DFT results

We ran DFT (r2SCAN) on ZrCu (Pm-3m, #221) and found that its L* is 75, its a* (CIELAB colour) is -1, its b* value is 8 and its CIELAB chroma C* is 8. We ran DFT (r2SCAN) on NbNiRh (Amm2, #38) and found that its L* is 80, its a* (CIELAB colour) is 2, its b* value is -1 and its CIELAB chroma C* is 2.